Simulation summary

wurtzite SiGe [P6<sub>3</sub>mc, No. 186] was studied in PBEsol, where its calculated smallest direct gap equals 0.410 eV.
Sr<sub>2</sub>ZrSnO<sub>6</sub> [P4/m, No. 83] (+1% (110) biaxial strain) was studied in HSE06@PBE, where its calculated smallest direct gap equals 5.585 eV.
BiAlO<sub>3</sub> [R3m, No. 160] was studied in HSE06, where its calculated smallest direct gap equals 4.162 eV.
CdSnO<sub>2</sub> [P4mm, No. 99] was studied in HSE06@PBE, where its calculated smallest direct gap equals 1.490 eV.
Within HSE06@PBE, K2SrH2I2 [P4/mmm] (at 4 GPa) is found to have a calculated smallest direct gap of 3.820 eV.
Sc<sub>3</sub>InB<sub>2</sub>N<sub>6</sub> [C2, No. 5] was studied in rSCAN, where its calculated smallest direct gap equals 1.199 eV.
Within HSEsol, CdAlGaS4 [I-4] (-1% biaxial strain in the (110) plane) is found to have a calculated smallest direct gap of 3.450 eV.
Within PBE, NbReS8W2 [Pmm2, #25] is found to have a calculated smallest direct gap of 1.275 eV.